DFT results

- amorphous InGaZnO4, Ga atom (bonded to 4 O; 3.99 Å from the defect) at an O vacancy (charge +2; the missing O was bonded to 2 In and 1 Ga; nearest metals In at 2.3 Å, Ga at 2.9 Å, In at 3.0 Å, Ga at 3.7 Å and Ga at 3.8 Å): r2SCAN (remark: not checked against measurements; a learned potential made the glass; without the cell's charged background, about 0.2 eV higher per unit of positive charge; with the core hole its sign may differ) initial-state Ga 1s core-level binding energy shift relative to the Ga average in the defect-free film -0.21 eV, ΔEB(Ga 1s, initial state) with respect to the same site in the defect-free cell 0.26 eV